Formula	Symmetry	System	Method	Remark	Result	lab value
Sb₂O(SO₄)₂	No. 15	-	r²SCAN	-	calculated band-gap energy 3.75 eV	-
ZrN	No. 194	-	GGA-PBEsol	-	density 7.41 g/cm³; energy above the convex hull of competing phases -100 meV per atom; DOS at EF 0.13 per eV per atom	ZrN (fcc, Fm-3m): density 7.09 g/cm³
WBSe₃	No. 156	-	r2SCAN+rVV10	-	shear modulus μ 37 GPa; elastic modulus (E) 89 GPa	-
HgZnSe₂	No. 33	-	HSE06+D3	-	formation enthalpy -0.55 eV per atom	-
ReAlSi	No. 43	-	r²SCAN	-	bulk modulus K 229 GPa	-
TaW₁₂ReS₂₈	No. 6	-	r2SCAN with independent particles and HSE06's gap, where absorption reaches 1 per μm	by direct transitions alone, 0.76 eV above the indirect gap	photon energy at α = 1 × 10⁴ cm⁻¹ 2.30 eV	-
LiMg₆Ga₃	No. 186	-	r²SCAN	-	density 2.98 g/cm³; energy above the convex hull of competing phases 67 meV per atom; cohesive energy 2.16 eV per atom; DOS at EF 0.35 per eV per atom	-
PaRu₃B	No. 221	(211) surface	r²SCAN	-	E_surf 2.72 J/m²	-
YGaTe2	R-3m	-	HSE06+D3	-	net magnetization 0.00 μB/atom	-
LiGaGe₂N₄	No. 121	-	r2SCAN, from the elastic constants	-	polycrystalline longitudinal sound velocity 7.64 km/s; S-wave velocity VS of the polycrystalline aggregate 4.43 km/s; ΘD (elastic) 650 K	-
Tl₁₂Ti₅O₁₆	No. 197	-	r²SCAN	-	average volume per atom 23.8 A^3/atom	-
Mg₄Te₃Br₂	No. 119	-	HSE	-	calculated band-gap energy 3.33 eV	-